| Crystal | Space group | System | Functional | Remark | m_e* [m₀] |
|---|---|---|---|---|---|
| Hf2 S8 Sn1 Ti1 | - | 2D sheet, uniaxial strain ε_yy = +1.5%, y in-plane and ⊥ shortest lattice vector | DFT-PBEsol | doubtful: the differences between the cells may be largely numerical noise or rounding | 0.35 |
| NaLiIn2Se4 | C2221 | - | BLYP | - | 0.24 |
| orthorhombic S2 Sn1 Sr1 | Pmm2 | - | LAK | - | 0.19 |
| rhombohedral As1 Li2 O12 Sb1 Sr6 | R-3 | (11-20) in-plane biaxial strain of -1.6% | r2SCAN+SOC | - | 0.46 |
| Mg2ZnO3 | P-6m2 | -1% biaxial strain in the (0001) plane | DFT-PBE | - | 0.29 |
| tetragonal Al1 N2 Y1 | I41/amd | - | LAK | - | 0.38 |
| tetragonal Ge1 O8 Si1 Zr2 | P-4m2 | (100) in-plane biaxial strain of +3% | DFT-PBEsol | - | 0.83 |
| trigonal ordered Mg0.25Zn0.75O | P3m1 | under biaxial strain of +1.6% in the (0001) plane, other dimensions fixed | DFT-PBEsol | - | 0.19 |
| LaAlO3 | I4/mcm | +1.5% shear strain between [110] and [001] | DFT-r2SCAN | - | 0.62 |
| cubic cesium auride | Pm-3m | uniaxial [111] strain of -1.5% | DFT-r2SCAN | - | 0.21 |
| Al5PAs2Sb2 | R3m | - | DFT-PBEsol | - | 0.35 |
| trigonal ordered Ti0.5Zr0.5S2 | P3m1 | uniaxial [11-20] strain of +1.5% | PBE+D3(BJ) | doubtful: the gap is so narrow that the bands may be inverted | 1.00 |
| trigonal O6 Sc1 Y3 | P3m1 | keeping the La3ScO6 lattice | DFT-r2SCAN | - | 1.28 |
| tetragonal Al2 La1 O6 Sb1 | I-42m | - | DFT-r2SCAN | - | 0.30 |
| orthorhombic ordered CdSe0.5S0.5 | Pmn21 | (001) in-plane biaxial strain of +0.5% | DFT-r2SCAN | - | 0.12 |
| PbZnSSe | P3m1 | on the lattice of PbCdSSe | PBE+U | doubtful | 0.40 |